Simulation summary

Calculations on Ti3B3N (Cmcm) with r2SCAN+rVV10 yield a net magnetic moment μ of 0.0 Bohr magnetons per atom.
Calculations on PtBa4O6 (R-3c) with DFT (r2SCAN) yield a net magnetic moment μ of 0.0 Bohr magnetons per atom.